Computed values

ωB97X-D3(BJ) predicts that gaseous Mo(PhEt)⁺ (doublet, cation of: (ethylbenzene)molybdenum) has a Hirshfeld charge on the Mo atom of 0.69 e, a Hirshfeld charge on the ethylbenzene ligand of 0.32 e, a Hirshfeld spin population on the Mo atom of 0.96 and a Hirshfeld spin population on the ethylbenzene ligand of 0.04.

ωB97X-D3(BJ) predicts that gaseous MoF2Cl4⁻ (doublet, anion of: tetrachlorodifluoromolybdenum) has a Hirshfeld charge on the Mo atom of 0.71 e, a Hirshfeld charge on each F atom of -0.23 e, a Hirshfeld charge on each Cl atom of -0.31 e, a Hirshfeld spin population on the Mo atom of 0.78, a Hirshfeld spin population on each F atom of -0.01 and a Hirshfeld spin population on each Cl atom of 0.06.

ωB97X-D3(BJ) predicts that gaseous Mo(cod)(CO)3⁺ (doublet, cation of: tricarbonyl(1,5-cyclooctadiene)molybdenum) has a Hirshfeld charge on the Mo atom of 0.38 e, a Hirshfeld charge on the 1,5-cyclooctadiene ligand of 0.49 e, a least positive Hirshfeld charge on one carbonyl ligand of -0.04 e, a most positive Hirshfeld charge on one carbonyl ligand of 0.08 e, a Hirshfeld spin population on the Mo atom of 0.71 and a Hirshfeld spin population on the 1,5-cyclooctadiene ligand of 0.08.

ωB97X-D3(BJ) gives gaseous Mo(CO)4(N2)⁺ (doublet, cation of: tetracarbonyl(dinitrogen)molybdenum) a Hirshfeld charge on the Mo atom of 0.50 e, a least positive Hirshfeld charge on one carbonyl ligand of 0.06 e, a most positive Hirshfeld charge on one carbonyl ligand of 0.09 e, a Hirshfeld charge on the dinitrogen ligand of 0.17 e, a Hirshfeld spin population on the Mo atom of 0.73 and a lowest Hirshfeld spin population on one carbonyl ligand of 0.03.